Crystal  Space group  Theory  Polycrystalline transverse sound velocity [km s⁻¹]  Debye temperature Θ_D from the average sound velocity [K]
ScTa5Nb3  Imm2, #44  PET-OMAD-S (machine-learned potential)  1.263  163.0
Cu3AgCd2Ge2Se4Te4  P1, #1  PET-MAD-S 1.6+D3(BJ) (machine-learned potential)  1.773  200.0